Calculated properties

Formula & Symmetry & Case & Theory & Result \\
\hline
GaVSe4 & P-1 & - & PBEsol+DMFT & maximum long-time d-shell magnetic moment in the paramagnetic phase 0.570 Bohr magnetons; maximum equal-time d-shell moment 1.951 Bohr magnetons; quasiparticle mass enhancement 1.387 \\
Mn2NiGa3 & P4/mmm & - & PBEsol+DMFT & maximum long-time d-shell magnetic moment in the paramagnetic phase 2.426 Bohr magnetons; maximum equal-time d-shell moment 2.887 Bohr magnetons \\
BaVO2H & P4/mmm & - & PBEsol+DMFT & maximum long-time d-shell magnetic moment in the paramagnetic phase 1.908 Bohr magnetons; maximum equal-time d-shell moment 2.210 Bohr magnetons; quasiparticle mass enhancement 7.432 \\
CrV2CN2 & Fmmm & biaxially strained by -1% in the (001) plane & PBEsol+DMFT & maximum long-time d-shell magnetic moment in the paramagnetic phase 0.746 Bohr magnetons; maximum equal-time d-shell moment 2.004 Bohr magnetons; quasiparticle mass enhancement 1.594 \\
FeRh5Ni2 & I4/mmm & - & PBEsol+DMFT & maximum long-time d-shell magnetic moment in the paramagnetic phase 2.455 Bohr magnetons; maximum equal-time d-shell moment 2.772 Bohr magnetons \\
Ta2RuSi2 & P4/mbm & - & PBEsol+DMFT & maximum long-time d-shell magnetic moment in the paramagnetic phase 0.000 Bohr magnetons; maximum equal-time d-shell moment 1.443 Bohr magnetons; quasiparticle mass enhancement 1.018 \\
NiTaF6 & Fm-3m & on the lattice of PdTaF6 & PBEsol+DMFT & maximum long-time d-shell magnetic moment in the paramagnetic phase 0.993 Bohr magnetons; maximum equal-time d-shell moment 1.002 Bohr magnetons \\
ordered Ta0.5Nb0.5Co2Mo & P-4m2 & - & PBEsol+DMFT & maximum long-time d-shell magnetic moment in the paramagnetic phase 0.324 Bohr magnetons; maximum equal-time d-shell moment 1.735 Bohr magnetons; quasiparticle mass enhancement 1.350 \\
TaPd7 & Fm-3m & - & PBEsol+DMFT & maximum long-time d-shell magnetic moment in the paramagnetic phase 0.052 Bohr magnetons; maximum equal-time d-shell moment 0.719 Bohr magnetons; quasiparticle mass enhancement 1.065 \\
MgMnMo2O8 & P2 & biaxially strained by -0.5% in the (010) plane & PBEsol+DMFT & maximum long-time d-shell magnetic moment in the paramagnetic phase 4.765 Bohr magnetons; maximum equal-time d-shell moment 4.791 Bohr magnetons \\
Nb2Rh2In & I4/mmm & - & PBEsol+DMFT & maximum long-time d-shell magnetic moment in the paramagnetic phase 0.116 Bohr magnetons; maximum equal-time d-shell moment 1.718 Bohr magnetons; quasiparticle mass enhancement 1.126 \\
CuClI & P-1 & [100] axis strained uniaxially by +1.5% & PBEsol+DMFT & maximum long-time d-shell magnetic moment in the paramagnetic phase 0.015 Bohr magnetons; maximum equal-time d-shell moment 0.303 Bohr magnetons; quasiparticle mass enhancement 1.003 \\
Li2Ni3As & R-3m & - & PBEsol+DMFT & maximum long-time d-shell magnetic moment in the paramagnetic phase 0.094 Bohr magnetons; maximum equal-time d-shell moment 0.950 Bohr magnetons; quasiparticle mass enhancement 1.452 \\
CrAsS4 & C2/m & relaxed from C2/m polymorph 2 & PBEsol+DMFT & maximum long-time d-shell magnetic moment in the paramagnetic phase 2.844 Bohr magnetons; maximum equal-time d-shell moment 3.135 Bohr magnetons \\
Fe3CoPtNi7 & Pmmm & biaxially strained by -0.5% in the (001) plane & PBEsol+DMFT & maximum long-time d-shell magnetic moment in the paramagnetic phase 2.544 Bohr magnetons; maximum equal-time d-shell moment 2.761 Bohr magnetons \\
Zr4Fe2IrRh & P4/mmm & - & PBEsol+DMFT & maximum long-time d-shell magnetic moment in the paramagnetic phase 0.982 Bohr magnetons; maximum equal-time d-shell moment 1.913 Bohr magnetons; quasiparticle mass enhancement 1.984 \\
CoIr3 & Pm-3m & - & PBEsol+DMFT & maximum long-time d-shell magnetic moment in the paramagnetic phase 0.425 Bohr magnetons; maximum equal-time d-shell moment 1.539 Bohr magnetons; quasiparticle mass enhancement 1.222 \\
Ti2TaC & P63/mmc & at 20 GPa & PBEsol+DMFT & maximum long-time d-shell magnetic moment in the paramagnetic phase 0.101 Bohr magnetons; maximum equal-time d-shell moment 1.551 Bohr magnetons; quasiparticle mass enhancement 1.069 \\
Ta5Co & P4/mmm & - & PBEsol+DMFT & maximum long-time d-shell magnetic moment in the paramagnetic phase 0.311 Bohr magnetons; maximum equal-time d-shell moment 1.520 Bohr magnetons; quasiparticle mass enhancement 1.119 \\
LiHfPd2 & Fm-3m & - & PBEsol+DMFT & maximum long-time d-shell magnetic moment in the paramagnetic phase 0.017 Bohr magnetons; maximum equal-time d-shell moment 0.746 Bohr magnetons; quasiparticle mass enhancement 1.007 \\
SnMoS2Te2 & P-6m2 & - & PBEsol+DMFT & maximum long-time d-shell magnetic moment in the paramagnetic phase 0.094 Bohr magnetons; maximum equal-time d-shell moment 1.797 Bohr magnetons; quasiparticle mass enhancement 1.066 \\
YRu2BP & Cmcm & - & PBEsol+DMFT & maximum long-time d-shell magnetic moment in the paramagnetic phase 0.061 Bohr magnetons; maximum equal-time d-shell moment 1.485 Bohr magnetons; quasiparticle mass enhancement 1.103 \\
ZrNbMn2Ge2 & P4mm & - & PBEsol+DMFT & maximum long-time d-shell magnetic moment in the paramagnetic phase 2.359 Bohr magnetons; maximum equal-time d-shell moment 2.887 Bohr magnetons \\
Li2RhGa & F-43m & - & PBEsol+DMFT & maximum long-time d-shell magnetic moment in the paramagnetic phase 0.028 Bohr magnetons; maximum equal-time d-shell moment 1.087 Bohr magnetons; quasiparticle mass enhancement 1.054 \\